Simulation summary

| crystal | space group | system | functional | remark | result |
|---|---|---|---|---|---|
| gaseous MoH(CH2CHCHCH2)2I | - | - | ωB97X-D3(BJ) | a species has a lower, rearranged form | dipole moment 4.38 D |
| HfSiO4 (hafnium orthosilicate) | I41/amd | Be_Hf | DD-RSH-CAM | - | nearest-neighbour distance d_NN of Be (neighbour: O), charge +3 1.54 Å; displacement of Be from the lattice site in charge state +3 1.23 Å; nearest-neighbour distance d_NN of Be (neighbour: O), charge +2 1.55 Å; displacement of Be from the lattice site in charge state +2 1.15 Å; nearest-neighbour distance d_NN of Be (neighbour: O), charge 0 1.55 Å; displacement of Be from the lattice site in charge state 0 1.22 Å |
| reaction W((CH3)3CN)2(N(CH3)2)2(g) + 3 SiH2I2(g) → WSi2(s) + 2 CH3C(CH2)CH3(g) + 2 CH3NCH2(g) + SiI2(g) + 2 NH3(g) + 4 HI(g) | - | - | ωB97M(2) with measured sublimation enthalpies and rev-vdW-DF2's formation energy of the solid | the same calculation in ωB97M-V missed its lab check | 298 K reaction enthalpy 5.52 eV |
| 4H-silicon carbide | - | O_C-N_C, 4H polytype, charge -1, on the C site with 4 Si at 1.89 Å and the C site with 4 Si at 1.88 to 1.90 Å, atom: N with 3 Si at 1.74 to 1.79 Å, part of the defect | PBEsol ΔSCF on r2SCAN geometries | such values missed their lab check | N 1s core-level binding energy shift relative to substitutional N on the C site in charge state +1 -2.35 eV |
| Si(100)-(2×1), with one OH and one H on each dimer, and every OH on the same side of the row | - | reaction O-H* + AlMe2(OiPr) → O-AlMe(OiPr)* + CH4 (first ligand exchange), 1.18 nm² cell | r2SCAN+rVV10 | - | newly formed Al–O bond distance in the final state 1.69 Å |
| near-interface Ga dangling bond with three N back-bonds at SiO2 on both polar faces of Al0.25Ga0.75N | - | 0.6 Å into the Al0.25Ga0.75N from interface 1, the metal face, (0001), of Al0.25Ga0.75N against SiO2, total charge 0, reaction: Ga• + H2 → Ga-H + H | LC-ωPBE | one path at one site in one model; not checked against measurements | ΔE_rxn (separated reactants → separated products) 1.01 eV |
| bare monoclinic HfO2(001) | - | surface Hf atom (bonded to 6 O; 0.8 Å below the adsorbate-free surface's top heavy atom) beside intact adsorbed C2H4, coverage 0.95 per nm² | PBEsol ΔSCF on r2SCAN+rVV10 geometries | its lab check passed, but had no case like this; the surface is metastable, as it has a lower form; its calibration, in a metal, may not carry over; a bond of the surface opens; less sure for a transition metal in a compound | E_B(Hf 4f7/2) (adsorbate-free surface E_vac = 0, calibrated to one experimental line) 21.82 eV |
| gas-phase formation of RhCl2F4 and HF from RhClF5 and HCl by protonolysis | - | - | PW6B95-D3(BJ)//ωB97X-D3(BJ) | the same calculation in ωB97M-V missed its lab check on transition metals' reaction enthalpies; a species has a lower, rearranged form | 298 K reaction enthalpy -98.6 kJ/mol |